With RPBE//rev-vdW-DF2, we obtain for F-adsorbed PtSi(011) (Si termination, axis order b < a < c) (slab cell with a surface area of 1.58 nm²) (remark: not checked against measurements; the surface itself rearranges; may be far too high, as forms that rebuild the surface were set aside) an adsorbate formation energy averaged over the layer, 6.3 nm⁻², with the chemical potential set by F2(g) of -4.10 eV and an adsorbate formation energy averaged over the layer, 10.1 nm⁻², with the chemical potential set by F2(g) of -3.61 eV.
With RPBE//rev-vdW-DF2, we obtain for an adlayer of SiF on Ir(211) (1.09 nm² cell) a coverage-dependent average formation energy per adsorbate, θ = 0.9 nm⁻², relative to HF, SiH4 and H2 in the gas phase of -3.45 eV, a coverage-dependent average formation energy per adsorbate, θ = 3.7 nm⁻², relative to HF, SiH4 and H2 in the gas phase of -3.21 eV, a coverage-dependent average formation energy per adsorbate, θ = 4.6 nm⁻², relative to HF, SiH4 and H2 in the gas phase of -3.13 eV, a coverage-dependent average formation energy per adsorbate, θ = 5.5 nm⁻², relative to HF, SiH4 and H2 in the gas phase of -3.04 eV, a coverage-dependent average formation energy per adsorbate, θ = 7.3 nm⁻², relative to HF, SiH4 and H2 in the gas phase of -2.80 eV and a coverage-dependent average formation energy per adsorbate, θ = 9.1 nm⁻², relative to HF, SiH4 and H2 in the gas phase of -2.60 eV.
Calculations on a layer of adsorbed CN on silicon-terminated NiSi2 (111) (slab cell with a surface area of 1.15 nm²) with optB88-vdW//rev-vdW-DF2 (remark: not checked against measurements) yield a coverage-dependent average formation energy per adsorbate, θ = 0.9 nm⁻², relative to CH4, NH3 and H2 in the gas phase of 2.41 eV, a coverage-dependent average formation energy per adsorbate, θ = 3.5 nm⁻², relative to CH4, NH3 and H2 in the gas phase of 2.55 eV, a coverage-dependent average formation energy per adsorbate, θ = 5.2 nm⁻², relative to CH4, NH3 and H2 in the gas phase of 2.61 eV and a coverage-dependent average formation energy per adsorbate, θ = 7.8 nm⁻², relative to CH4, NH3 and H2 in the gas phase of 2.68 eV.
With r²SCAN+rVV10//rev-vdW-DF2, we obtain for SiH-covered Pt(111) (slab cell with a surface area of 1.29 nm²) (remark: the surface itself rearranges; may be far too high, as forms that rebuild the surface were set aside) an adsorbate formation energy averaged over the layer, 7.8 nm⁻², with chemical potentials set by SiH4(g) and H2(g) of -2.14 eV.
Calculations on SiH-covered Co/Si-terminated CoSi(100) (slab cell with a surface area of 1.17 nm²) with r²SCAN+rVV10//rev-vdW-DF2 (remark: not checked against measurements; the surface itself rearranges; the slab's lower magnetic state isn't used) yield an adsorbate formation energy averaged over the layer, 13.7 nm⁻², with chemical potentials set by SiH4(g) and H2(g) of -0.46 eV and an adsorbate formation energy averaged over the layer, 14.5 nm⁻², with chemical potentials set by SiH4(g) and H2(g) of -0.38 eV.
With RPBE//rev-vdW-DF2, we obtain for an adlayer of TiCp on Al-terminated γ-TiAl(110) (slab cell with a surface area of 1.37 nm²) (remark: not checked against measurements; at best metastable in rev-vdW-DF2; a forced packing, past saturation) a mean formation energy per adsorbate at 5.8 per nm², against Ti(s), CH4(g) and H2(g) of 7.08 eV.
Calculations on layer of Cl adatoms on the (110) surface of CoAl with mixed Al-Co termination (slab cell with a surface area of 0.91 nm²) with r²SCAN+rVV10//rev-vdW-DF2 (remark: not checked against measurements; the surface itself rearranges; at best metastable in rev-vdW-DF2; lies above a mixture of thinner and denser layers in rev-vdW-DF2; the energy of spin polarization is rev-vdW-DF2's; the slab's lower magnetic state isn't used) yield an adsorbate formation energy averaged over the layer, 12.1 nm⁻², with the chemical potential set by Cl2(g) of -1.71 eV.
With RPBE//rev-vdW-DF2, we obtain for an adlayer of N(CH3)2 on Si-terminated tetragonal WSi2(112) (1.24 nm² cell) (remark: not checked against measurements; the surface itself rearranges) a coverage-dependent average formation energy per adsorbate, θ = 5.6 nm⁻², relative to CH4, NH3 and H2 in the gas phase of 2.43 eV and a coverage-dependent average formation energy per adsorbate, θ = 6.4 nm⁻², relative to CH4, NH3 and H2 in the gas phase of 2.83 eV.
Calculations on layer of H adatoms on the (10-11) surface of Ru (slab cell with a surface area of 0.93 nm²) with rev-vdW-DF2 yield an adsorbate formation energy averaged over the layer, 17.3 nm⁻², with the chemical potential set by H2(g) of -0.50 eV, an adsorbate formation energy averaged over the layer, 22.7 nm⁻², with the chemical potential set by H2(g) of -0.42 eV and an adsorbate formation energy averaged over the layer, 23.8 nm⁻², with the chemical potential set by H2(g) of -0.40 eV.
With rev-vdW-DF2, we obtain for CH3CH(CH2)CH3-covered Al/Ni-terminated NiAl(110) (slab cell with a surface area of 0.94 nm²) (remark: not checked against measurements; at best metastable in rev-vdW-DF2; a forced packing, past saturation) an adsorbate formation energy averaged over the layer, 8.5 nm⁻², with chemical potentials set by CH4(g) and H2(g) of 5.69 eV.
With r²SCAN+rVV10//rev-vdW-DF2, we obtain for layer of F adatoms on the (111) surface of NiSi with mixed Ni-Si termination (slab cell with a surface area of 1.16 nm²) (remark: not checked against measurements; the surface itself rearranges; at best metastable in rev-vdW-DF2; lies above a mixture of thinner and denser layers in rev-vdW-DF2; may be far too high, as forms that rebuild the surface were set aside) an adsorbate formation energy averaged over the layer, 13.0 nm⁻², with the chemical potential set by F2(g) of -3.97 eV.
With r²SCAN+rVV10//rev-vdW-DF2, we obtain for H-covered θ-CuAl2(001) surface with Al termination (atomic H adlayer) (slab cell with a surface area of 1.46 nm²) (remark: not checked against measurements) an adsorbate formation energy averaged over the layer, 21.9 nm⁻², with the chemical potential set by H2(g) of -0.07 eV.
With RPBE//rev-vdW-DF2, we obtain for δ-Ni2Si(100) slab (cell axes b < a < c) with Ni termination and a CH adsorbate layer (slab cell with a surface area of 1.05 nm²) (remark: not checked against measurements; the surface itself rearranges; at best metastable in rev-vdW-DF2) an adsorbate formation energy averaged over the layer, 9.6 nm⁻², with chemical potentials set by CH4(g) and H2(g) of 2.52 eV.
Calculations on CH-covered Al/Ir-terminated IrAl(110) (slab cell with a surface area of 1.02 nm²) with RPBE//rev-vdW-DF2 (remark: not checked against measurements; the surface itself rearranges) yield an adsorbate formation energy averaged over the layer, 7.8 nm⁻², with chemical potentials set by CH4(g) and H2(g) of 2.17 eV, an adsorbate formation energy averaged over the layer, 9.8 nm⁻², with chemical potentials set by CH4(g) and H2(g) of 2.33 eV and an adsorbate formation energy averaged over the layer, 10.8 nm⁻², with chemical potentials set by CH4(g) and H2(g) of 2.42 eV.
Calculations on a layer of adsorbed N(CH3)2 on aluminum-terminated Al3Ta (110) (slab cell with a surface area of 1.4 nm²) with optB88-vdW//rev-vdW-DF2 (remark: not checked against measurements; the surface itself rearranges; at best metastable in rev-vdW-DF2; a forced packing, past saturation; may be far too high, as forms that rebuild the surface were set aside) yield a coverage-dependent average formation energy per adsorbate, θ = 7.2 nm⁻², relative to CH4, NH3 and H2 in the gas phase of 1.96 eV.
Calculations on an adlayer of atomic Br on Si-terminated NbSi2(10-12) (1.53 nm² cell) with RPBE//rev-vdW-DF2 (remark: not checked against measurements) yield an adsorbate formation energy averaged over the layer, 0.7 nm⁻², with the chemical potential set by Br2(g) of -1.61 eV, an adsorbate formation energy averaged over the layer, 2.6 nm⁻², with the chemical potential set by Br2(g) of -1.60 eV, an adsorbate formation energy averaged over the layer, 3.9 nm⁻², with the chemical potential set by Br2(g) of -1.55 eV and an adsorbate formation energy averaged over the layer, 5.2 nm⁻², with the chemical potential set by Br2(g) of -1.54 eV.
With r²SCAN+rVV10//rev-vdW-DF2, we obtain for SiH-covered Mo(111) (slab cell with a surface area of 1.2 nm²) (remark: lies above a mixture of thinner and denser layers in rev-vdW-DF2) an adsorbate formation energy averaged over the layer, 3.3 nm⁻², with chemical potentials set by SiH4(g) and H2(g) of -2.43 eV.
With RPBE//rev-vdW-DF2, we obtain for an adsorbate layer of SiH on Si-terminated C54-type TiSi2(111) (slab cell with a surface area of 1.36 nm²) (remark: not checked against measurements; the surface itself rearranges; lies above a mixture of thinner and denser layers in rev-vdW-DF2) an adsorbate formation energy averaged over the layer, 2.2 nm⁻², with chemical potentials set by SiH4(g) and H2(g) of -0.02 eV.
With RPBE//rev-vdW-DF2, we obtain for CH3CH(CH3)O-covered N/Ti-terminated TiN(100) (slab cell with a surface area of 1.07 nm²) (remark: not checked against measurements; the surface itself rearranges; at best metastable in rev-vdW-DF2; a forced packing, past saturation) a coverage-dependent average formation energy per adsorbate, θ = 8.4 nm⁻², relative to CH4, H2O and H2 in the gas phase of 5.64 eV.
Calculations on an adlayer of SiCl on Si-terminated TaSi2(10-12) (1.53 nm² cell) with RPBE//rev-vdW-DF2 (remark: not checked against measurements) yield a coverage-dependent average formation energy per adsorbate, θ = 0.7 nm⁻², relative to SiH4, HCl and H2 in the gas phase of -1.06 eV, a coverage-dependent average formation energy per adsorbate, θ = 2.6 nm⁻², relative to SiH4, HCl and H2 in the gas phase of -1.10 eV, a coverage-dependent average formation energy per adsorbate, θ = 3.9 nm⁻², relative to SiH4, HCl and H2 in the gas phase of -1.09 eV, a coverage-dependent average formation energy per adsorbate, θ = 7.9 nm⁻², relative to SiH4, HCl and H2 in the gas phase of -0.71 eV, a coverage-dependent average formation energy per adsorbate, θ = 8.5 nm⁻², relative to SiH4, HCl and H2 in the gas phase of -0.60 eV and a coverage-dependent average formation energy per adsorbate, θ = 11.8 nm⁻², relative to SiH4, HCl and H2 in the gas phase of -0.11 eV.
Calculations on atomic O adlayer on Si-terminated Mo5Si3(110) (slab cell with a surface area of 1.01 nm²) with r²SCAN+rVV10//rev-vdW-DF2 (remark: not checked against measurements; lies above a mixture of thinner and denser layers in rev-vdW-DF2) yield an adsorbate formation energy averaged over the layer, 11.9 nm⁻², with the chemical potential set by O2(g) of -3.57 eV.
With r²SCAN+rVV10//rev-vdW-DF2, we obtain for atomic Co adlayer on Si-terminated CoSi2(111) (slab cell with a surface area of 1.12 nm²) (remark: not checked against measurements; may include the slab's own magnetism) an average formation energy per adsorbed species at 2.7 per square nanometre, referred to solid cobalt of -0.11 eV, an average formation energy per adsorbed species at 5.4 per square nanometre, referred to solid cobalt of 0.11 eV and an average formation energy per adsorbed species at 8.1 per square nanometre, referred to solid cobalt of 0.29 eV.
Calculations on atomic F adsorbed on Si-terminated RhSi(011) (MnP structure type, axes b < a < c) (slab cell with a surface area of 1.58 nm²) with r²SCAN+rVV10//rev-vdW-DF2 (remark: not checked against measurements; the surface itself rearranges; lies above a mixture of thinner and denser layers in rev-vdW-DF2) yield an adsorbate formation energy averaged over the layer, 7.6 nm⁻², with the chemical potential set by F2(g) of -3.99 eV.
Calculations on IrSi(011) (Si termination, axes b < a < c) with an OH adlayer (slab cell with a surface area of 1.57 nm²) with rev-vdW-DF2 (remark: not checked against measurements; the surface itself rearranges; at best metastable in rev-vdW-DF2) yield an adsorbate formation energy averaged over the layer, 12.7 nm⁻², with chemical potentials set by H2O(g) and H2(g) of -0.59 eV.